{"compound": "TiN", "space_group": "Fm-3m", "system": "open step along [11-2] on the Ti-ended (111) surface, unreconstructed, one layer high, from the vicinal (7 11 9) surface with terraces 13.4 Å wide, second lowest-energy edge termination in PBEsol at midway chemical potentials, whose least coordinated atom is Ti with 2 neighbours, stoichiometric", "method": "r2SCAN+rVV10 on rescaled PBEsol geometries", "remark": "this method missed its lab check; run without spin, though a magnetic state lies lower; the unreconstructed terrace may be unstable against steps", "formation energy per step-edge period [meV]": 697, "ledge energy per unit length [meV/Å]": 134.4}
{"compound": "Ir", "space_group": "Fm-3m", "system": "step along [1-12] on the (110) surface, unreconstructed, one layer high, from the vicinal (13 11 -1) surface with terraces 13.3 Å wide", "method": "DFT-PBEsol", "remark": "the same calculation in r2SCAN+rVV10 missed its lab check; not converged with the slab's thickness or the k-mesh", "formation energy per step-edge period [meV]": 240, "ledge energy per unit length [meV/Å]": 51.1}
{"compound": "hexagonal cobalt", "space_group": "P6₃/mmc", "system": "[1̄21̄0] step (for a miscut toward (0001)) on the (101̄1) surface, vicinal surface: (303̄4), unreconstructed, step height: one layer, terrace width: 14.5 Å, terrace termination: short d_12, edge termination: 2nd lowest PBEsol energy, min. CN: 7 (Co)", "method": "LDA on rescaled PBEsol geometries", "remark": "the same calculation in r2SCAN+rVV10 missed its lab check; depends on the convention for the terraces' area, here their perpendicular projection", "formation energy per step-edge period [meV]": 312, "ledge energy per unit length [meV/Å]": 128.5}
{"compound": "NiSi2", "system": "open step along [11-2] on the (111) surface, fluorite structure, unreconstructed, terrace ending in a whole Si-Ni-Si layer, one layer high, from the vicinal (597) surface with terraces 13.3 Å wide, third lowest-energy edge termination in PBEsol at midway chemical potentials, whose least coordinated atom is Ni with 4 neighbours, with 1 fewer Si atom per period than the crystal and its terraces would have", "method": "DFT-PBEsol", "remark": "the same calculation in r2SCAN+rVV10 missed its lab check", "step formation energy per period at chemical potentials midway between the elemental limits [meV]": 1384, "ledge energy per unit length at the centre of the chemical potential window set by the pure elements [meV/Å]": 209.6, "step formation energy per period in the Ni-rich limit (μ_Ni of pure Ni) [meV]": 1046, "step formation energy per period in the Si-rich limit (μ_Si of pure Si) [meV]": 1722}
{"compound": "W", "space_group": "Im-3m", "system": "step along [-111] on the (211) surface, unreconstructed, one layer high, from the vicinal (734) surface with terraces 15.6 Å wide", "method": "LDA on rescaled PBEsol geometries", "remark": "the same calculation in r2SCAN+rVV10 missed its lab check; not converged with the slab's thickness or the k-mesh", "formation energy per step-edge period [meV]": 192, "ledge energy per unit length [meV/Å]": 70.4}